Computed values

Within r2SCAN+rVV10 with HSE06 band edges, the SiC (110) [F-43m]/cubic Ge (100) heterojunction is found to have a valence-band edge of SiC above that of Ge of -1.70 eV and a conduction-band edge of SiC above that of Ge of -0.150 eV.
cubic GaSb (110) on a cubic CaSe (100) substrate was studied in r2SCAN+rVV10, where its separation work equals 0.398 J/m2, its minimum interfacial distance equals 2.66 Å and its interface dipole (ID) equals 0.997 eV.
Within r2SCAN+rVV10, cubic DyH$_{2}$ (111) on a fcc Au (111) substrate is found to have a separation work of 2.41 J/m2, a minimum interfacial distance of 2.81 Å and a work function difference (DyH$_{2}$ minus Au) of -2.31 eV.
a vertical InSe/ZrNI heterostructure of monolayers was studied in r2SCAN+rVV10 with HSE06 band edges (remark: this method failed a lab check: barrier for holes), where its valence-band edge of ZrNI above that of InSe equals 1.05 eV.
Within r2SCAN+rVV10, tetragonal VNi$_{3}$ (001) on a tetragonal TaAs (001) substrate is found to have a minimum interfacial distance of 2.60 Å and a work function difference (VNi$_{3}$ minus TaAs) of 0.332 eV.
Within r2SCAN with HSE06 band edges, a RuW gate electrode on Al$_{2}$O$_{3}$ (remark: a learned potential made the glass; doubtful) is found to have a Schottky barrier to the valence band of 4.07 eV.
BiLa on amorphous Al2O3 was studied in r2SCAN meta-GGA (remark: a learned potential made the glass), where its separated-electrode WF equals 2.67 eV and its unrelaxed work of adhesion equals 1.83 J/m2.
Within r2SCAN+rVV10, delafossite PtCoO$_{2}$ (0001) on a monoclinic Pt$_{5}$Se$_{4}$ (001) substrate is found to have a separation work of 3.18 J/m2, a minimum interfacial distance of 2.38 Å and a work function difference (PtCoO$_{2}$ minus Pt$_{5}$Se$_{4}$) of 0.117 eV.
Within r2SCAN+rVV10, Fm-3m Ir(111) on P-3m1 PtTe2(0001) is found to have a separation work of 2.02 J/m2, a minimum interfacial distance of 2.57 Å and a work function difference (Ir minus PtTe$_{2}$) of 1.15 eV.
a cubic CoGa (110) contact on rhombohedral KNdTe$_{2}$ (0001) was studied in r2SCAN+rVV10 with HSE06 band edges (remark: this method failed a lab check: a barrier's change between two metals on one substrate; 4f levels left out), where its Schottky barrier to the conduction band equals 1.77 eV and its Schottky barrier to the valence band equals -0.184 eV.
P-3m1 PdTe2(0001) on I4/m Ti5Se4(100), fit 3 was studied in r2SCAN+rVV10, where its separation work equals 0.642 J/m2, its minimum interfacial distance equals 2.71 Å and its work function difference (PdTe$_{2}$ minus Ti$_{5}$Se$_{4}$) equals 1.40 eV.
Within r2SCAN+rVV10, cubic YIr$_{2}$ (111) on a cubic YSb (100) substrate is found to have a separation work of 2.34 J/m2, a minimum interfacial distance of 2.59 Å and a work function difference (YIr$_{2}$ minus YSb) of -0.484 eV.
Within r2SCAN+rVV10, rhombohedral ZnPtF$_{6}$ (01-12) on a cubic Si (110) substrate is found to have a separation work of 3.11 J/m2, a minimum interfacial distance of 1.59 Å and an interface dipole (ID) of 1.74 eV.
cubic PbSe (110) on a cubic K$_{2}$Pt (110) substrate was studied in r2SCAN+rVV10, where its separation work equals 0.923 J/m2, its minimum interfacial distance equals 2.72 Å and its interface dipole (ID) equals 2.30 eV.
Within r2SCAN meta-GGA, an Au gate electrode on ZrO$_{2}$ (remark: a learned potential made the glass; this method failed a lab check: effective work function on HfO₂) is found to have an effective gate work function φ$_{m}$,eff of 4.90 eV.
fcc Au (111) on an antifluorite K$_{2}$Te (111) substrate was studied in r2SCAN+rVV10, where its minimum interfacial distance equals 2.94 Å and its interface dipole (ID) equals 3.02 eV.
Within r2SCAN+rVV10, P4/nmm Bi2OS2(001) on R-3m Al4C3(0001) is found to have a separation work of 0.545 J/m2, a minimum interfacial distance of 2.66 Å and an interface dipole (ID) of 0.0716 eV.
Within r2SCAN+rVV10 with HSE06 band edges, the SiO$_{2}$ (100) [I-42d]/anti-Ruddlesden–Popper Ca$_{4}$Bi$_{2}$O (001) heterojunction, lattice match 2 is found to have a valence-band edge of SiO$_{2}$ above that of Ca$_{4}$Bi$_{2}$O of -5.29 eV and a conduction-band edge of SiO$_{2}$ above that of Ca$_{4}$Bi$_{2}$O of 1.62 eV.
Within r2SCAN+rVV10, hexagonal VB$_{2}$ (10-11) on a hexagonal TlInS$_{2}$ (0001) substrate (remark: this method failed a lab check: work of separation) is found to have a separation work of 0.574 J/m2.
cubic YMg (110) on a monoclinic InGa$_{3}$N$_{4}$ (010) [wurtzite (11-20)] substrate was studied in r2SCAN+rVV10, where its minimum interfacial distance equals 2.13 Å and its interface dipole (ID) equals -0.499 eV.
Within r2SCAN+rVV10, orthorhombic CoB (210) on a chalcopyrite CaGeN$_{2}$ (001) substrate (remark: this method failed a lab check: work of separation) is found to have a separation work of 2.96 J/m2.
Within r2SCAN+rVV10, Cmcm CrB(010) on I4/mmm Ca4Sb2O(001) (remark: this method failed a lab check: work of separation) is found to have a separation work of 1.67 J/m2.
a hexagonal Ti (0001) contact on tetragonal KGa$_{3}$ (110) was studied in r2SCAN+rVV10 with HSE06 band edges (remark: this method failed a lab check: a barrier's change between two metals on one substrate), where its Schottky barrier to the conduction band equals 0.550 eV and its Schottky barrier to the valence band equals -0.0313 eV.
fcc Cu (111) on a tetragonal ScPO$_{4}$ (100) substrate was studied in r2SCAN+rVV10 (remark: this method failed a lab check: work of separation), where its separation work equals 0.662 J/m2.
Within r2SCAN+rVV10 with HSE06 band edges, P42/mnm FeGa3(111) on P63/mmc WSe2(0001) is found to have a valence-band edge of FeGa$_{3}$ above that of WSe$_{2}$ of 0.331 eV and a conduction-band edge of FeGa$_{3}$ above that of WSe$_{2}$ of -0.164 eV.
Fm-3m TiC(100) on I-42m Ag2BaGeS4(001) was studied in r2SCAN+rVV10 (remark: this method failed a lab check: work of separation), where its separation work equals 0.704 J/m2.
Within r2SCAN+rVV10, tetragonal Hf$_{3}$Ge$_{2}$ (111) on a hexagonal AlN (10-10) substrate (remark: this method failed a lab check: work of separation) is found to have a separation work of 2.77 J/m2.
Within r2SCAN+rVV10, Pm-3m MgPd(110) on P63/mmc Mg(10-10), fit 4 is found to have a separation work of 1.83 J/m2, a minimum interfacial distance of 2.52 Å and a work function difference (MgPd minus Mg) of 0.577 eV.
Fm-3m ErSb(100) on Pm-3m RbHgF3(100), fit 4 was studied in r2SCAN+rVV10, where its minimum interfacial distance equals 2.04 Å and its interface dipole (ID) equals 0.0389 eV.
a stack with a mixed oxide of molybdenum (50%) and protactinium (50%) between amorphous SiO$_{2}$ and amorphous HfO$_{2}$ was studied in r2SCAN meta-GGA (remark: a learned potential made the glass), where its increase in total thickness (Δd) equals 3.87 Å and its per-cation energy referenced to the corresponding crystalline oxide equals 0.050 eV.
Within r2SCAN meta-GGA, Sc$_{6}$SeO$_{12}$ [R-3] is found to have an ε$_{∞}$ (r2SCAN) of 4.49.
Within r2SCAN+rVV10, P63/mmc Be(10-10) on C2/c Ta2O5(110) is found to have a minimum interfacial distance of 1.60 Å and an interface dipole (ID) of 0.861 eV.